DFT results

According to r²SCAN on r²SCAN+rVV10 geometries, a surface Co atom (bonded to 9 Co, and to B of the adsorbate; level with the adsorbate-free surface's top heavy atom) beside the adsorbed product of the step BH3 → BH2* + H* on bare Co(0001) slab (coverage 1.19 × 10¹⁴ cm⁻²) (remark: the product may have lower forms) has a Bader charge of Co (ground state) of -0.01 e, a Bader charge of Co (with the core hole, counting its charge) of -0.11 e, a local spin moment of Co (ground state) of 1.71 μB and a local spin moment of Co (with the core hole) of 0.40 μB.